{"compound": "Sc5Ni4Zn", "space_group": "P4/mmm", "system": "(101) surface, 12.4 Å film", "method": "LDA", "electron work function [eV]": 3.9}
{"compound": "orthorhombic Ca₂BN₂Cl(001) surface", "space_group": "#62", "system": "9.0 Å slab", "method": "PBEsol", "IP [eV]": 3.2}
{"compound": "trigonal Zr₃W₃Al₂C₄", "space_group": "#156", "system": "substitutional niobium impurity at the zirconium site (site 2 of 3), 1/12 substitution", "method": "HSE06", "remark": "doubtful: it includes the strain energy of another functional's geometry", "substitution energy E_sub [eV]": 0.4}
{"compound": "Ta5WTiC7", "space_group": "R3m", "method": "vdW-DF-C09", "density of states N(E) averaged over approximately E_F ± 0.4 eV [states/eV per atom]": 0.329}
{"compound": "Sc6Au5Ag", "space_group": "Cmmm", "method": "HSE06", "calculated band-gap energy [eV]": 0.0}
{"compound": "tetragonal Cr₄AgZnS₈", "space_group": "#119", "system": "neutral silver antisite on the chromium site, 28-atom host supercell, chemical potentials taken from the elemental phases", "method": "MACE-MPA-0 (machine-learned potential)", "E_f [eV]": 2.9}
{"compound": "hexagonal ordered Hf₀.₅Zr₀.₅Pd₂In(112̄0) surface", "space_group": "#187", "system": "11.2 Å slab", "method": "r2SCAN", "electron work function [eV]": 4.4}
{"compound": "LaAuAl", "space_group": "Imm2", "method": "PBEsol", "Debye temperature Θ_D from the average sound velocity [K]": 222.8}